Simulation summary

## Si–Si bond breaking by F⁻ attack on SiF3-Si(OH)3 in water (cluster model for Si), 3 further explicit waters, etchant at 1 mol/L, associative path
ωB97M-V/SMD//B3LYP-D4 results
remark: this method missed its lab check
electronic energy change from the separated reactants to the first transition state (forming the Si-F bond): -66.4 kJ/mol
relative electronic energy of the first intermediate (adduct, separated reactants = 0): -116.1 kJ/mol
electronic energy of the second transition state relative to the separated reactants, Si-O forms and H transfer: -46.7 kJ/mol
relative electronic energy of the second intermediate (adduct, separated reactants set to zero): -57.6 kJ/mol
electronic energy of the third transition state relative to the separated reactants (Si-Si breaks): -30.1 kJ/mol
relative electronic energy of intermediate 3 (bond cleaved, new group bound to the central atom) vs. separated reactants: -62.8 kJ/mol

## Si-H oxidation in Si(OSiH3)3-H by aqueous H2SO5 (Si native oxide cluster model), 3 further explicit waters, etchant at 1 mol/L, its parts already together, multistep oxidation
ωB97M-V/SMD//B3LYP-D4 results
remark: this method missed its lab check; a structure keeps a stray imaginary mode
ΔE_el(separated reactants → TS1, Si–O formation + 2 H transfers): 40.3 kJ/mol

## SiF3–AsH2 cluster model of As-doped silicon with its Si–As bond cleaved by HF2⁻ in aqueous solution, 3 further explicit waters, etchant at 1 mol/L, associative path
ωB97M-V/SMD//B3LYP-D4 results
remark: this method missed its lab check; no saddle was found, so a constrained structure stands in for it
electronic energy change from the separated reactants to the first transition state (forming the Si-F bond): -19.6 kJ/mol

## the aqueous oxidation of the Ge-Si bond of Ge(OH)3-SiH3 (a cluster model of SiGe) by peracetic acid, 3 further explicit waters, etchant at 1 mol/L, multistep oxidation
ωB97M-V/SMD//B3LYP-D4 results
remark: this method missed its lab check
electronic energy of the first transition state relative to the separated reactants (Si-O forms, Ge-Si breaks and 3 H transfers): 12.8 kJ/mol
electronic energy of the intermediate relative to the separated reactants (with the bond broken and nothing in its place): -60.5 kJ/mol
electronic energy of the second transition state relative to the separated reactants (Ge-O forms, O-O breaks and H transfer): -25.5 kJ/mol

## the aqueous oxidation of the Si-Si bond of Si(SiH3)3-SiH3 (a cluster model of silicon) by ClO⁻, 3 further explicit waters, etchant at 1 mol/L, multistep oxidation
ωB97M-V/SMD//B3LYP-D4 results
remark: this method missed its lab check; no saddle was found, so a constrained structure stands in for it
electronic energy change from the separated reactants to the first transition state (forming the Si-O bond): -30.5 kJ/mol

## Si–O bond cleavage in SiF3-OSiH3 (a cluster model of SiO2) by OH⁻ in aqueous solution, 4 further explicit waters, etchant at 1 mol/L, associative path
ωB97M-V/SMD//B3LYP-D4 results
remark: this method missed its lab check; no saddle was found, so a constrained structure stands in for it
E_el(TS1) − E_el(separated reactants) for Si–O bond formation with H transfer: -26.1 kJ/mol

## Si-Ge bond oxidation in an aqueous medium with HO2⁻ as the oxidant (SiGe represented by a Si(OH)F2-GeH3 cluster), 3 further explicit waters, etchant at 1 mol/L, multistep oxidation
ωB97M-V/SMD//B3LYP-D4 results
remark: this method missed its lab check; no saddle was found, so a constrained structure stands in for it
electronic energy change from the separated reactants to the first transition state (forming the Si-O bond): -43.8 kJ/mol

## water-induced Ge–Ge bond scission in the GeH2(GeH3)-GeH3 cluster model of germanium in aqueous solution, 6 further explicit waters, in pure water, direct path with no adduct
ωB97M-V/SMD//B3LYP-D4 results
remark: this method missed its lab check; no saddle was found, so a constrained structure stands in for it
electronic energy of the first transition state relative to the separated reactants (Ge-O forms and Ge-Ge breaks): 113.6 kJ/mol